Computed values

compound, space group, functional, volume [Å³ per atom]
ordered SrTe0.75S0.25, Pm-3m, r2SCAN meta-GGA, 35.4
Ga3As2P, I-4m2, r2SCAN+rVV10, 21.7